First-principles data

CoNi2InN (P4/mmm) by r2SCAN -> elastic modulus c11 283 GPa, elastic modulus c12 156 GPa, elastic modulus c13 140 GPa, elastic modulus c33 356 GPa, elastic modulus c44 65.9 GPa, elastic modulus c66 58.0 GPa
BiFe(SeO3)3 (P2_12_12_1) by r²SCAN+U -> n(Se 4p) per atom summed over filled states 2.1, centroid of the occupied Se 4p PDOS (E_VBM = 0) -4.70 eV, n(O 2p) per atom summed over filled states 4.9, centroid of the occupied O 2p PDOS (E_VBM = 0) -2.69 eV
PdCuZn (I4mm) by r2SCAN -> magnitude of e²qQ/h at the Cu site 4.68 MHz, frequency of the uppermost Cu NQR line 2.34 MHz, V_zz at the Zn nucleus -0.64 ×10²¹ V/m², EFG asymmetry parameter η at the Zn site 0.00, magnitude of e²qQ/h at the Zn site 1.87 MHz, frequency of the uppermost Zn NQR line 0.562 MHz
PtGaAl (F-43m) by r2SCAN -> density of electronic states at ε_F 0.36 per eV per atom